- BiAuO3 (Pbcm), at 300 K: r2SCAN κL ∥ a (within one 100 nm grain) 0.81 W/(m·K), phonon thermal conductivity in the b direction inside one 100 nm grain 1.4 W/(m·K), κL ∥ c (within one 100 nm grain) 2.2 W/(m·K)
- Zr(AsO4)F (C2/m, monoclinic), at T = 600 K: r2SCAN κL ∥ a (within one 100 nm grain) 2.5 W/(m·K), phonon thermal conductivity in the b direction inside one 100 nm grain 2.1 W/(m·K), κL ∥ c (within one 100 nm grain) 2.1 W/(m·K)